Compound; Symmetry; Case; Functional; N(E) within ~0.2 eV of EF [states/eV per atom]
LaScPt2Ge2; P-3m1; (10-10)-oriented surface, 3.8 Å slab; r²SCAN; 1.097